Within HISS, the (11-20) surface of Sc2Au4ZnGa (R-3m) (9.2 Å film) is found to have a density of states within about 0.2 eV of the Fermi level of 0.434 states/eV per atom.
Within vdW-DF, Ti2Pd2Sn (R-3m) is found to have a density of states within about 0.2 eV of the Fermi level of 0.786 states/eV per atom, a spin polarisation near the Fermi level of 52.05 % and a largest spin moment on one atom of 0.806 μB.
The (100) surface of Zr2TiSi2 (P4/mbm) (3.4 Å film) was studied in hybrid DFT (HSE06), where its density of states within about 0.2 eV of the Fermi level equals 0.654 states/eV per atom.
Within DFT (r2SCAN), Ba5SrZrO8 (Immm) is found to have a density of 5.422 g/cm³, a mean distance to the nearest neighbour of 2.420 Å, a lattice constant a of 7.467 Å, a lattice constant b of 7.647 Å, a lattice constant c of 10.66 Å and a mean distance from Sr to its 6 nearest neighbours of 2.642 Å.